DFT results

r2SCAN meta-GGA predicts that the Ag interstitial (Ag_i) in B4C (Cm, no. 8) (remark: the guest may have taken a host atom's site) has a closest silver–carbon distance, charge state -2 of 2.03 angstrom and a closest silver–carbon distance, charge state -3 of 2.05 angstrom.